Computed values

Formula & Symmetry & Functional & Remark & Lowest optical-branch frequency at the BZ center (negative for an imaginary mode) [cm⁻¹] \\
\hline
InGaSe2 & Pmma & rVV10 & - & 13.76 \\
Gd$_2$ZrO$_5$ & Cmcm & DFT-PBEsol & - & 81.32 \\
FeCo$_5$Pd & R3m & EAM (force field) & - & 49.41 \\
In2ZrF6 & C2/m & DFT-PBEsol & doubtful: it relaxed to a cell whose proportions differ from the given one's by over 8% & 34.07 \\